Calculated properties

formula; symmetry; system; method; remark; result
β-Ga2O3; C2/m; F on O's site next to N on O's site, in its lowest form at each charge; DFT-r2SCAN; "the pair may not be bound; not checked against measurements"; "V_rel (q = +2, EF = VBM) 5.1 Å3; Ω_rel for q = +2 with EF at the conduction-band minimum 19.6 Å3; change in formation energy per unit tensile biaxial strain in the (001) plane for charge state +2 with the Fermi level at the valence band maximum -215 meV/%; strain derivative of the defect formation energy under uniaxial tension along [100], charge state +2, Fermi level at the VBM -90 meV/%"
rutile SnO₂; -; substitutional N impurity at the O site complexed with interstitial H (N_O–Hᵢ), most stable geometry for each charge state; DFT-r2SCAN; not checked against measurements; "relaxation volume in charge state 0 3.7 Å3; slope of the defect formation energy versus biaxial strain in the (001) plane (tensile positive) for charge state 0 -68 meV/%; strain derivative of the defect formation energy for uniaxial stress along [100] (tensile strain positive), charge state 0, minimum over defect orientations -40 meV/%; dE_f/dε for uniaxial stress ∥ [100] (ε > 0 in tension, q = 0, max. over orientations) 13 meV/%"
Cu2Al3; P-3m1; Cu on Al's site, the 2d Al site; DFT-r2SCAN; -; "relaxation volume in a 180-site supercell -4.4 Å3; nearest defect atom–Cu distance 2.52 angstrom; Bader charge on the Cu point-defect atom -0.32 e"
diamond cubic Si; Fd3̄m; substitutional B complexed with a Si self-interstitial (B_Si–Siᵢ), most stable geometry for each charge state; DFT-HSE06; -; "V_rel (q = -1, EF = VBM) 1.1 Å3; Ω_rel for q = -1 with EF at the conduction-band minimum 3.9 Å3; (dE_f/dε_∥)_min over orientations, (001) biaxial strain, tension positive, q = -1, EF = E_VBM -43 meV/%; maximum dE_f/dε over defect orientations for biaxial tensile strain in the (001) plane, q = -1, EF at the VBM 9 meV/%; rate of change of the formation energy with uniaxial-stress tensile strain along [110], q = -1, Fermi energy at the valence band edge, lowest value over orientations -111 meV/%; max. dE_f/dε over orientations (uniaxial stress ∥ [110], tensile ε > 0, q = -1, EF = E_VBM) 74 meV/%"
CoSi₂; Fm3̄m; Si diffusion via vacancies, self-diffusion; DFT-r2SCAN; -; "relaxation volume Ω_rel of the lowest-energy state -5.1 Å3; relaxation volume at the saddle point -3.1 Å3"
4H-SiC; P6₃mc; substitutional F impurity at the C site complexed with a substitutional P impurity at the Si site (FC–PSi), most stable geometry for each charge state; DD-r²SCAN; not checked against measurements; "V_rel (q = +1, EF = VBM) 5.6 Å3; Ω_rel for q = +1 with EF at the conduction-band minimum 6.1 Å3; change in formation energy per unit tensile biaxial strain in the (001) plane for charge state +1 with the Fermi level at the valence band maximum -218 meV/%; rate of change of the formation energy with uniaxial-stress tensile strain along [100], q = +1, Fermi energy at the valence band edge, lowest value over orientations -116 meV/%; max. dE_f/dε over orientations (uniaxial stress ∥ [100], tensile ε > 0, q = +1, EF = E_VBM) -66 meV/%"
InGaZnO4; P2/m; W on In's site next to a vacancy of Zn, with its cations ordered, in its lowest form at each charge; DFT-HSE06; not checked against measurements; "V_rel (q = +2, EF = VBM) 1.9 Å3; Ω_rel for q = +2 with EF at the conduction-band minimum 9.2 Å3"
corundum (Al₂O₃); -; O vacancy defect complexed with interstitial H (Vac_O–Hᵢ), most stable geometry for each charge state; DFT-r2SCAN; not checked against measurements; "V_rel (q = -1, EF = VBM) 4.6 Å3; Ω_rel for q = -1 with EF at the conduction-band minimum -3.4 Å3; change in formation energy per unit tensile biaxial strain in the (001) plane for charge state -1 with the Fermi level at the valence band maximum -284 meV/%; rate of change of the formation energy with uniaxial-stress tensile strain along [100], q = -1, Fermi energy at the valence band edge, lowest value over orientations -158 meV/%; max. dE_f/dε over orientations (uniaxial stress ∥ [100], tensile ε > 0, q = -1, EF = E_VBM) -13 meV/%"